First-principles data

Task: estimate the HSE06 at r2SCAN's lattice result for F on O's site next to Ge on Si's site in α-quartz SiO2 (space group P3221) (charge 0, C1 symmetry, local vibrational mode: the only one, mainly a stretch of Si-F, in a phonon gap) (remark: its lab check passed, but had no case like this).
Answer: harmonic wavenumber 960 cm-1

Task: estimate the rev-vdW-DF2 result for the band of the bend of SiH bonded to three Si (10 modes per cell) at the reacting site before the step Si-H* + MoO2Cl2 → Si-MoO2Cl* + HCl on H-terminated Si(110) (one H per surface Si atom) (1.3 nm² per periodic cell).
Answer: harmonic wavenumber (intensity-weighted mean) 604 cm-1

Task: estimate the HSE06 at r2SCAN's lattice result for a defect pair of N replacing O and Sr replacing Hf in monoclinic HfO2 (space group P21/c) (charge +2, at a 3-fold site of O, C1 symmetry, local vibrational mode: the highest of 2, mainly a stretch of O-N) (remark: its lab check passed, but had no case like this).
Answer: harmonic wavenumber (96-site cell, one k-point) 1197 cm-1

Task: estimate the r2SCAN+rVV10 result for a loss peak (mostly the antisymmetric N-H stretch of weakly hydrogen-bonded NH2 bonded to Hf and Si) in the infrared difference spectrum (after less before, reacting groups only, field normal to the surface, 20 cm-1 line width) of the step N-HfCl3* + NH3 → N-HfCl2(NH2)* + HCl (earlier: HfCl4 binds at N-H and loses Cl as HCl) on β-Si3N4(0001) with 6.0 NH2 and 6.0 NH per nm² (1.5 nm² cell) (remark: such values missed their lab check in r2SCAN+rVV10; the product may have lower forms).
Answer: harmonic wavenumber 3557 cm-1

Q: What does ωB97X-D3(BJ) give for gaseous SiHBr⁺ (doublet, cation of: bromosilylene)?
A: The harmonic wavenumber (mode 1 of 3 in ascending order) is 533 cm-1, the harmonic wavenumber (mode 2 of 3 in ascending order) is 642 cm-1 and the harmonic wavenumber (mode 3 of 3 in ascending order) is 2132 cm-1.

Q: What does rev-vdW-DF2 give for the band of the bend of OH bonded to two Al (the 3rd highest in wavenumber of 3 such; one mode per cell) at the reacting site after the step O-H* + SiMe3(NMe2) → O-SiMe3* + HNMe2 on hydroxylated α-Al2O3(0001) slab bearing 15.3 bridging OH per square nanometer of surface (1.4 nm² per periodic cell) (remark: such values missed their lab check in r2SCAN+rVV10; the product may have lower forms; less sure, as it couples to atoms that were held)?
A: The harmonic wavenumber is 767 cm-1.

Task: estimate the RPBE at r2SCAN's lattice result for a defect pair of vanadium replacing Si and the C self-interstitial in 4H-CSi (space group P63mc) (4H polytype, charge -1, C3v symmetry, local vibrational mode: the only one, an asymmetric C-C-V stretch).
Answer: harmonic wavenumber 1531 cm-1